LDA run on ZrCo5 in F-43m, neutral Co vacancy (16-fold site), 24-atom cell, Co-rich (remark: doubtful: it includes the strain energy of another functional's geometry) finished: formation energy = 2.1 eV